Calculated properties

crystal, space group, method, magnetic moment [μB/atom]
tetragonal lithium indium oxide, -, PBE0, 0.0
BaK₂Po₂, C2/m, r2SCAN, 0.0
Cs2Li2Hg3S5, Cm, r2SCAN, 0.0
OsTiP, Pnma, PBE, 0.0
Pt₂Na₃RbC₄, P2₁/m, r2SCAN, 0.0
SnLiTeI, P4/nmm, r²SCAN+rVV10, 0.0
W₂Ti₃O₁₁Cl₂, P1̄, r²SCAN+rVV10, 0.0
lithium tetrafluoroborate (LiBF₄), Cmcm, r2SCAN, 0.0
ScAgSe₂, P2₁2₁2₁, r²SCAN+rVV10, 0.0
Ti3B4N, R-3m, PBE, 0.0
KIOF₄, Pm, r2SCAN, 0.0
iron arsenic sulfide (FeAsS), P2₁/c, r2SCAN, 0.0